Computed values

crystal	symmetry	case	theory	result
Bi2O3	R-3c, No. 167	(0001) slab, film 4.6 angstroms in thickness	PBEsol	surface energy σ 0.55 J m⁻²
TiAl2	-	film, in (001) orientation,, approximately 12 Å thick, with Ga on the outermost Al sites	LDA	mean distance to the closest neighbouring atom 2.688 Å; height difference Δz between the highest and lowest atoms 10.12 Å; nearest-neighbor distance between a substituted site and the rest of the film 2.765 Å
TiS	P-6m2	(11-20) surface, 9.8 Å film	r2SCAN+rVV10	work function φ 3.66 eV
ordered BeCd0.5Zn0.5Te1.5Se0.5	Cm, No. 8	-	PET-OMat-S (machine-learned potential)	compression modulus 49 GPa
rock-salt InN	-	(001) slab, film 11.8 angstroms in thickness	PBE+D3	work function φ 4.32 eV
BeSnP2	-	film, in (110) orientation,, thickness ≈ 10 Å, indices referred to the ordered cell, As substituted for the outermost P	PBEsol	mean distance to the closest neighbouring atom 2.247 Å; height difference Δz between the highest and lowest atoms 8.469 Å; nearest-neighbor distance between a substituted site and the rest of the film 2.184 Å
PtCoGeSi	P4mm, No. 99	(110) slab, film 9.3 angstroms in thickness	PBEsol	density of states within about 0.2 eV of the Fermi energy 0.670 states/eV per atom
Sn3CuO4	P4mm, No. 99	neutral point defect v_Cu, relative to the pure elements, supercell of 32 atoms	PBE+D3(BJ)	formation energy 0.51 eV